Computed values

harmonic transition-state theory on optB88-vdW//rev-vdW-DF2 gives the reaction Sc(cyclo[CCHCHCHCH])CpCl* → ScCpCl* + cyclo[CCHCHCHCH]* on Al/Sc-terminated Al3Sc(111) (remark: the same calculation in rev-vdW-DF2 missed its lab check on barriers; an adsorbate's ring lies on the surface, and has nearly left its metal) a log10 of the forward rate constant in s⁻¹ at 200 °C of 5.8, a log10 of the forward rate constant in s⁻¹ at 300 °C of 7.0 and a log10 of the forward rate constant in s⁻¹ at 400 °C of 7.9.
PBEsol ΔSCF on r2SCAN+rVV10 geometries gives an F atom (bonded to Si; F-Si 1.58 Å) of intact adsorbed SiF4 on bare monoclinic ZrO2(-111) (coverage 0.75 per nm²) (remark: its lab check passed, but had no case like this; at best metastable, as a reacted form is lower) a binding energy Eb of the fluorine 1s level with respect to the vacuum level of the surface without adsorbates (calibrated to one measured line) of 691.36 eV.
DFT-r2SCAN gives a defect pair of hydrogen in an interstitial position and a nitrogen-on-oxygen substitution in ZnO (net spin 1 μB at charge +1 and 0 μB at charge 0, in a metastable form at charge 0) (remark: one charge would lose its carrier to a band; from an extrapolated curve; such barriers missed their lab check, and real ones can be far lower) a classical electron capture barrier at charge +1 from the configuration coordinate diagram of 0.55 eV, an Eb (Marcus), electron capture, q = +1 of 0.95 eV and a ΔEb for h⁺ capture (Marcus), initial charge state 0 of 0.10 eV.
r2SCAN with HSE06 band edges gives interstitial Ta in cubic La2O3 (Ia-3) (in the growth that favours it most, with chemical potentials relative to the elements of 0 eV for Ta) (remark: a lower state may be missing; an unsure finite-size correction; not checked against measurements) a formation energy (charge +5, Fermi level at VBM) of -12.75 eV, a formation energy (charge +4, Fermi level at VBM) of -9.64 eV and a defect formation energy E^f for a mid-gap Fermi level of -0.44 eV.
DFT (LDA) predicts that calcium- and titanium-codoped wurtzite AlN, with 16.7% and 16.7% of cation sites occupied, respectively ((0001) film at +1% biaxial strain, one quasi-random Al32Ca8Ti8N48 cell, lowest unconstrained path found for polarization reversal in 48 formula units) (remark: not checked against measurements) has a ferroelectric switching barrier of 46.6 meV per formula unit.
RPBE gives Ni substituting for Al at the Σ5 (310)[001] symmetric tilt grain boundary in θ-CuAl2 (one solute atom per 0.91 nm²) (remark: not checked against measurements) a Rice-Wang ΔW_sep per solute, most favorable free-surface site on either side of the fracture (< 0 embrittling) of 0.33 eV.
TASK on r2SCAN geometries gives cubic BN (F-43m) with a 3.12% Ge fraction on the N sublattice (2.7×10²¹ cm⁻³) (periodic array of neutral dopants, at the undoped r2SCAN lattice, site symmetry 3m, no spin-orbit coupling) (remark: not checked against measurements; another form is close in energy, and other methods may prefer it; other states lie between the host-like edges) a calculated shift in bandgap energy from the undoped to the doped crystal (host-like band edges) of 0.433 eV.
r2SCAN+rVV10 gives the etch step (*N)(*O)2Si(NH2) + HF(g) → (*N)(*O)SiF(NH2) + *OH (HF breaking the Si-O back bond) on amorphous Si2N2O with 1.7 NH2, 3.4 OH and 3.4 NH per nm² (at the Si that starts bonded to O at 1.63, O at 1.64, N at 1.71 and N at 1.72 Å, whose 1.63 Å bond breaks, 1.18 nm² cell) (remark: its edge-sharing tetrahedra may be unusually reactive; one patch of a glass that a learned potential made; one site of one small amorphous model; the surface is metastable, as it has a lower form) a zero-point energy difference, product minus isolated reactants of 0.12 eV.
PBEsol on r2SCAN geometries gives one impact of a neutral 50 eV Ar atom on structurally rearranged model of a-Si3N4 with F and NH species (incident at 75° from the normal, on a line that passes 0.80 Å from H 0.7 Å above the top and 1.53 Å from N at the top, slab at 0 K, at the moment of the greatest force on the projectile) (remark: not checked against measurements; one trajectory, not a mean; a learned potential made the glass) a P.E. w.r.t. the resting slab and a non-interacting projectile of 12.34 eV.
DFT (LDA) gives antipolar o-Hf0.5Zr0.5O2 (Pbca) (clamped to the polar phase's (011) plane at +1% biaxial strain, in its own lowest orientation, one quasi-random Hf16Zr16O64 cell) (remark: not checked against measurements) a pseudocubic short-axis length of 4.971 angstrom, a pseudocubic lattice parameter bpc, with apc ≤ bpc ≤ cpc of 5.026 angstrom and a largest of the three pseudocubic cell lengths of 5.250 angstrom.
LAK on r2SCAN geometries gives the metal with the most spin at an O vacancy holding one H (charge 0; with one electron trapped on metals) in InGaZnO4 in the amorphous phase (remark: not checked against measurements; a learned potential made the glass; the isotropic part lacks core polarization; such forms are almost never the stable ones; most sites may ionize in a larger cell; some sites aren't minima in HSE06; some sites ionize in HSE06; some sites have a separate and much higher structure than the next lower charge's) a mean ¹¹⁵In Fermi-contact coupling over 21 sites that are In of 4527 MHz, a minimum isotropic ¹¹⁵In hyperfine coupling constant among 21 sites where that atom is In of 1299 MHz, a ¹¹⁵In isotropic hyperfine parameter a_iso (upper end of the range over 21 sites where that metal is In) of 8037 MHz, a scatter (1σ) of the isotropic ¹¹⁵In hyperfine coupling over 21 sites where that is In of 1970 MHz, an isotropic ¹¹⁵In hyperfine coupling (mean over the 3 sites where it's bonded to 3 O and 1 H) of 4860 MHz and a mean isotropic hyperfine coupling constant of ¹¹⁵In over the 10 sites bonded to 4 O of 4820 MHz.
DFT-r2SCAN gives an In atom (with a share of the trapped electrons; neighbours O at 2.12, 2.13, 2.16 and 2.47 Å; nearest metal In at 3.07 Å; 1.64 Å from the defect) at an O vacancy (charge 0; the missing O was bonded to 3 In; nearest metals In at 1.6 Å, In at 2.0 Å, In at 2.1 Å, Zn at 3.6 Å and Zn at 3.6 Å) in indium zinc oxide (amorphous, 2 In per 1 Zn) (remark: such values missed their lab check, which had only other elements; a learned potential made the glass; the sign means little, as η is near 1) a ¹¹⁵In quadrupolar coupling constant C_Q of -105 MHz and an electric field gradient asymmetry parameter of 0.84.
DFT-r2SCAN gives cerium-doped P6₃mc ZnO with 2.08% substitution on the zinc sublattice (8.8×10²⁰ dopant atoms/cm³) (periodic array of neutral dopants, at the undoped r2SCAN lattice, site symmetry m, no spin-orbit coupling) (remark: the same calculation in HSE06 missed its lab check; another form is close in energy, and other methods may prefer it; the relaxation didn't fully converge) a cc component of the optical mass tensor for undoped host bands rigidly filled to the same electron density of 0.425 m₀ and an optical effective mass normal to c of the undoped host at the same electron density in the rigid-band approximation of 0.444 m₀.
rev-vdW-DF2 predicts that the band of the O-H stretch of OH bonded to Hf (the 3rd highest in wavenumber of 3 such; one mode per cell) at the reacting site after the step O-Hf(C5H5)(OH)2* + H2O → O-Hf(OH)3* + CpH (earlier: HfCp(NMe2)3 binds at O-H and loses NMe2 as HNMe2, then H2O replaces the grafted group's NMe2 with OH, releasing HNMe2 (twice)) on Q³ α-cristobalite SiO2(101) surface (4.9 SiOH nm⁻²) (1.6 nm² cell) (remark: such values missed their lab check in r2SCAN+rVV10; the product may have lower forms) has an ω_harm of 3695 1/cm.
DFT-r2SCAN predicts that an O atom (bonded to 2 In and 2 Zn; 2.87 Å from the defect) at interstitial H (charge +1; as a hydroxyl; nearest metals Zn at 2.4 Å, Ga at 2.4 Å, In at 2.4 Å, In at 2.5 Å and Zn at 2.6 Å) in amorphous 5:1:3 indium-gallium-zinc oxide (remark: such values missed their lab check; a learned potential made the glass) has a ¹⁷O NMR quadrupolar coupling parameter C_Q of -0.91 MHz and an electric field gradient asymmetry parameter of 0.35.
TASK gives a Si vacancy with added 3 H near the interface of Si3N4 on Si(001) (1.2 Å into the Si from interface 1) (remark: one site in one model; the same calculation in HSE06 missed its lab check) a defect level (0/-1) above EV of silicon of 0.65 eV.